First-principles data

With HSE06, we obtain for Ti5VAl2C4 in P-3m1 a density of states within about 0.4 eV of the Fermi level of 0.226 states/eV per atom.

Calculations on AgC₄N₄Pd in Cmcm with r²SCAN+D3(BJ) yield a density of states within about 0.4 eV of the Fermi level of 0.267 states/eV per atom.

With r2SCAN, we obtain for Sc2Sb in P4/nmm a density of states within about 0.4 eV of the Fermi level of 0.796 states/eV per atom.

With LDA, we obtain for Al₃Y in R-3m a density of states within about 0.4 eV of the Fermi level of 0.310 states/eV per atom.

With LDA, we obtain for In₃Mg₂Rh in R-3m a density of states within about 0.4 eV of the Fermi level of 0.393 states/eV per atom.

With SCAN, we obtain for In₂Mg₆Sr in P4/mmm a density of states within about 0.4 eV of the Fermi level of 0.398 states/eV per atom.

With MS-PBEl, we obtain for Co₂NiPtZr₈ in P422 a density of states within about 0.4 eV of the Fermi level of 1.194 states/eV per atom.

With r²SCAN+SOC, we obtain for Ag₃AlGaSr in P6₃/mmc (remark: doubtful) a density of states within about 0.4 eV of the Fermi level of 0.408 states/eV per atom.

Calculations on Mg2HgO3 in P4/nmm with HSE06 yield a density of states within about 0.4 eV of the Fermi level of 0.038 states/eV per atom.

Calculations on Y2IrAgC in P4/mmm with r2SCAN yield a density of states within about 0.4 eV of the Fermi level of 0.318 states/eV per atom and a highest zone-centre vibration of the computed cell of 973.7 cm⁻¹.

With PBEsol, we obtain for MgNiSc2 in P4/mmm a density of states within about 0.4 eV of the Fermi level of 0.803 states/eV per atom, a shear modulus (Hill average) of 40.13 GPa, a Young's modulus (Hill average) of 102.4 GPa, a highest zone-centre vibration of the computed cell of 386.2 cm⁻¹, a Poisson's ratio (Hill average) of 0.276 and a longitudinal speed of sound in a polycrystal of 5.743 km/s.

Calculations on IrNiPt₂Ta₂Zn₂ in C222 with AM05 yield a density of states within about 0.4 eV of the Fermi level of 0.524 states/eV per atom.

With SCAN, we obtain for ordered SrZn₀.₅Hg₁.₅Al₂ in Amm2 a density of states within about 0.4 eV of the Fermi level of 0.319 states/eV per atom.

With HISS, we obtain for Mo₂Ni₆Ru₃W in C2/m ((001) biaxial strain, ε = -2.4%) a density of states within about 0.4 eV of the Fermi level of 0.479 states/eV per atom, an energy relative to the unstrained cell of 27.86 meV/atom and a mean in-plane stress, positive in tension of -16.21 GPa.

Calculations on Co₉CuPd₂ in Immm with vdW-DF-cx yield a density of states within about 0.4 eV of the Fermi level of 1.172 states/eV per atom, a spin polarisation near the Fermi level of -72.35 % and a largest spin moment on one atom of 1.736 μB.

Calculations on Co₃Ga₂Sr in P6/mmm with vdW-DF-cx yield a density of states within about 0.4 eV of the Fermi level of 1.238 states/eV per atom, a spin polarisation near the Fermi level of -50.58 % and a largest spin moment on one atom of 0.662 μB.